orthorhombic Nb2V3Zn (No. 38) was studied in DFT-LDA (remark: doubtful: it includes the strain energy of another functional's geometry), where its energy of mixing from V5Zn and Nb5Zn in the Cmmm structure equals 54.29 meV/atom.